DFT results

amorphous SiO₂ with a methylated surface, used as a model of SiOCH, having 2.8 Si-CH₃ and 1.4 OH per square nanometer, reaction Ru(C6H6)(chd) → Ru(C6H6)* + chd (with further changes of bonds; Ru(C6H6)(chd) = (benzene)(1,3-cyclohexadiene)ruthenium), 1.45 nm² supercell by HSE06-D3(BJ)//r2SCAN+rVV10 (remark: r2SCAN+rVV10 missed its lab check on barriers; a lower path may exist; one patch of a glass that a learned potential made; other bonds change too; the slab may have a lower form) → energy barrier with respect to the adsorbed state 2.27 eV, ΔETS (vs. separated reactants) 1.37 eV
a-Si₃N₄ slab terminated by NH₂ (4.3 nm⁻²) and NH (4.3 nm⁻²), reaction butanal → C4H8O* (in which the surface's Si-N bond parts), 1.16 nm² supercell by ωB97M-V//r2SCAN+rVV10 (remark: r2SCAN+rVV10 missed its lab check on barriers; its edge-sharing tetrahedra may be unusually reactive; one patch of a glass that a learned potential made; the slab has a lower form) → energy barrier with respect to the adsorbed state 0.89 eV, ΔETS (vs. separated reactants) 0.14 eV
amorphous HfO2 with 6.7 F per nm², etch step *HfF5 + *O + HF(g) + HF(g) → *HfF5-F + *O-H + HF(g) (HF splitting its H-F bond over HfF5 and O, with a second HF as the proton's relay), at a site where one Hf atom starts bonded to F at 1.89, F at 2.06, F at 2.09, F at 2.15, F at 2.16, O at 1.96 Å, 1.19 nm² cell by r2SCAN+rVV10 (remark: not checked against measurements; one patch of a glass that a learned potential made; one site of one small amorphous model; the barrier may be largely the molecule's release from another site; the surface is metastable, as it has a lower form) → reaction barrier with respect to the adsorbed reactant 0.52 eV, apparent activation barrier relative to the separated reactants -1.01 eV, reverse barrier height referenced to an intermediate 0.66 eV
Si(110) with a monolayer of H (one on each outermost Si atom), etch step (*Si)(*SiH)2Si(OH) + H2O(g) + H2O(g) → (*Si)(*SiH)Si(OH)2 + *SiH2 + H2O(g) (H2O breaking the Si-Si chain bond, with a second H2O as the proton's relay), 1.25 nm² surface cell by rev-vdW-DF2//r2SCAN+rVV10 (remark: r2SCAN+rVV10 missed its lab check on barriers; a lower path may exist) → reaction barrier measured from the adsorbed initial state 2.26 eV, transition state energy ETS referenced to the free reactants 1.46 eV, energy barrier for the back reaction from the adsorbed product complex 1.45 eV
(2×1)-reconstructed Si₀.₅Ge₀.₅(100) with each dimer atom capped by one Cl, reaction Cl* + SiH2Cl2 → H* + SiHCl3, 1.22 nm² supercell by optB88-vdW//r2SCAN+rVV10 (remark: r2SCAN+rVV10 missed its lab check on barriers; one random arrangement of the alloy) → energy barrier with respect to the adsorbed state 1.29 eV, ΔETS (vs. separated reactants) 0.95 eV
pristine wurtzite ZnO(10-10), reaction WF6 → WF5* + F* (dissociative adsorption), 1.34 nm² surface cell by ωB97M-V//r2SCAN+rVV10 (remark: r2SCAN+rVV10 missed its lab check on barriers) → activation energy with respect to the adsorbed reactant 0.38 eV, relative energy of the transition state (zero = separated reactants) -1.88 eV, reverse activation energy 0.15 eV
clean TiN (100) facet, reaction AlMe3 → AlMe2* + Me* (AlMe3 = trimethylaluminium), 1.16 nm² supercell by r2SCAN+rVV10 (remark: this method missed its lab check on barriers) → energy barrier with respect to the adsorbed state 1.62 eV, ΔETS (vs. separated reactants) -0.54 eV
bare W(110) surface, reaction C4H10N* → C4H8 + NH2* at a full inhibitor layer of butylamine (bound by BuNH2 → C4H10N* + ½ H2; 6.1 per nm²), 1.48 nm² supercell by optB88-vdW//r2SCAN+rVV10 (remark: r2SCAN+rVV10 missed its lab check on layers' densities and losses) → reaction barrier 1.99 eV, largest barrier from a minimum on the path itself 1.93 eV, reaction energy before product desorption 1.86 eV, reaction energy to the separated products 1.90 eV, desorption energy of the gaseous by-product 0.04 eV
H-covered Ge(001)-2×1, strained by −3.0% in its plane, reaction H* + H* → H2(g) (recombinative desorption; both atoms leave one Ge atom) with both atoms from the first of two neighbouring top atoms that aren't dimerised (GeH-H and GeH-H), 2.41 nm² cell by rev-vdW-DF2//r2SCAN+rVV10 (remark: r2SCAN+rVV10 missed its lab check on barriers) → activation energy Ea 1.49 eV, reverse barrier height with respect to the products in their adsorbed state 0.73 eV
H-passivated Si(001)-2×1, except at the reaction site, with a single Sn atom in the closest non-bonded top-layer site of the same type, reaction SiH2Cl2(g) → SiH2Cl* + Cl* (dissociative adsorption) at the two atoms of one dimer (bare Si and bare Si), 2.36 nm² surface cell by RPBE//r2SCAN+rVV10 (remark: r2SCAN+rVV10 missed its lab check on barriers) → activation energy with respect to the adsorbed reactant 0.09 eV, relative energy of the transition state (zero = separated reactants) 0.21 eV, reverse activation energy 1.86 eV, overall energy barrier (largest rise from any state to a later one) 0.21 eV
amorphous InGaZnO4 with 6.9 OH per nm², reaction O-H* + O-MoF5* → (O)2MoF4* + HF (later ligand exchange; following O-H* + MoF6 → O-MoF5* + HF; the grafted Mo is bonded to one O and one OH of the surface), 1.16 nm² cell by rev-vdW-DF2//r2SCAN+rVV10 (remark: r2SCAN+rVV10 missed its lab check on barriers; one patch of a glass that a learned potential made) → activation energy Ea 0.92 eV, reverse barrier height with respect to the products in their adsorbed state 0.41 eV, overall activation energy, largest rise from any state to a later one, with desorption included 0.92 eV
amorphous MoO₃, OH coverage 4.1 nm⁻² (native MoOx model), reaction OH* + AcOH → OAc* + H2O (AcOH = acetic acid), 1.46 nm² supercell by r2SCAN+rVV10 (remark: this method missed its lab check on barriers; a lower path may exist; one patch of a glass that a learned potential made) → energy barrier with respect to the adsorbed state 0.67 eV, ΔETS (vs. separated reactants) -0.49 eV
otherwise uncovered (10-10) surface of Al₀.₂₅Ga₀.₇₅N, reaction Mg(C5H5)2(g) + NH2* → NH(MgC5H5)* + C5H6(g) (exchange with a surface group; the two bonds swap partners) at a surface Ga atom, neighbouring N capped by H, 1.29 nm² simulation cell by rev-vdW-DF2//r2SCAN+rVV10 (remark: not checked against measurements; a higher saddle may lie on the way; crowded by its periodic images; one random arrangement of the alloy; the saddle covers only a later part of the step) → Ea (relative to the path's starting point) 1.56 eV, relative energy of the transition state (zero = separated reactants) -1.67 eV, reverse barrier height with respect to the products in their adsorbed state 0.63 eV
LaF₃(0001) facet, ligand transfer F* + In(CH3)3 → CH3* + InF(CH3)2, which hands CH3 to a top La atom (originally bonded to 9 F), 1.33 nm² surface cell by ωB97M-V//r2SCAN+rVV10 (remark: r2SCAN+rVV10 missed its lab check on barriers; no saddle was found) → reaction barrier with respect to the adsorbed reactant 2.79 eV
monolayer MoS2, with one top S in 16 missing, etch step NF3(g) → F (on 2 Mo) + NF2 (near the surface, with no covalent bond to it) (NF3 breaking its N-F bond), 1.40 nm² cell by r2SCAN+rVV10 (remark: not checked against measurements; the path was followed in a higher electronic state) → reaction barrier measured from the adsorbed initial state 0.27 eV, transition state energy ETS referenced to the free reactants 0.04 eV, reverse activation energy 2.15 eV, overall energy barrier (largest rise from any state to a later one) 0.27 eV
H-passivated Si(001)-(2×1) with one C atom immediately below the reaction site, reaction Si3H8(g) + H* → SiH3* + Si2H6(g) (exchange with a surface group; the molecule's Si atom gives one of its own H atoms to the leaving group, and takes the surface's) at a surface Si atom, 2.36 nm² surface cell by r2SCAN+rVV10 (remark: not checked against measurements; a lower path may exist; the saddle covers only part of the step) → activation energy with respect to the adsorbed reactant 1.82 eV, relative energy of the transition state (zero = separated reactants) 1.40 eV, reverse barrier height with respect to the products in their adsorbed state 1.78 eV, overall activation energy, largest rise from any state to a later one, with desorption included 1.82 eV
otherwise H-covered GaN(0001)-2×2 with N adatoms, reaction Cl* + H* → HCl(g) (recombinative desorption) at an adatom and the nearest rest atom (N-H and Ga-Cl), 1.05 nm² cell by r2SCAN+rVV10 (remark: this method missed its lab check on barriers; no saddle was found) → activation energy Ea 4.60 eV
hydroxyl-covered α-Al₂O₃(0001) surface bearing 15.3 bridging OH groups nm⁻², reaction O-AlMeCl* + H2O → O-AlCl(OH)* + CH4 (co-reactant's ligand exchange; following O-H* + AlMe2Cl → O-AlMeCl* + CH4; the grafted Al is bonded to one O and two OH of the surface), 1.37 nm² surface cell by HSE06-D3(BJ)//r2SCAN+rVV10 (remark: r2SCAN+rVV10 missed its lab check on barriers) → activation energy with respect to the adsorbed reactant 0.73 eV, relative energy of the transition state (zero = separated reactants) 0.10 eV, reverse barrier height with respect to the products in their adsorbed state 2.08 eV
wurtzite CoO(0001) with 5.7 bridging OH per nm² (a model of native cobalt oxide), reaction O-H* + Ru(tmm)(CO)3 → O-Ru(CO)3(tmm·H)* (Ru(tmm)(CO)3 = tricarbonyl(trimethylenemethane)ruthenium), 1.40 nm² supercell by rev-vdW-DF2//r2SCAN+rVV10 (remark: r2SCAN+rVV10 missed its lab check on barriers; the saddle may be that of another motion; this method nearly closes the oxide's gap) → energy barrier with respect to the adsorbed state 0.88 eV, ΔETS (vs. separated reactants) 0.44 eV
non-crystalline ZrO₂, reaction Zr-O + H2 → Zr-H + H-O of one molecule with one Zr-O bond, a single typical 2.02 Å bond between the attacked Zr (bound to 7 O) and the leaving O (bound to 3 Zr, angles to the bond 107° and 145°) by r2SCAN+rVV10 (remark: barely checked against measurements; a learned potential made the glass; other bonds change too; probably about 0.2 eV too low, to judge by coupled cluster on molecules; the search is unsure in glasses with a metal; includes the molecule's move from another atom, where it may react more easily; the attacked bond doesn't fully break) → ΔE‡ relative to the molecule's lowest minimum beside the bond 1.44 eV
H-covered Si0.25Ge0.75(001)-2×1, reaction H* + H* → H2(g) (recombinative desorption) at neighbouring atoms of two dimers in one row (Si-H and Si-H), 2.51 nm² cell by RPBE//r2SCAN+rVV10 (remark: r2SCAN+rVV10 missed its lab check on barriers; one random arrangement of the alloy) → activation energy Ea 2.15 eV, reverse barrier height with respect to the products in their adsorbed state 0.04 eV, overall activation energy, largest rise from any state to a later one, with desorption included 2.15 eV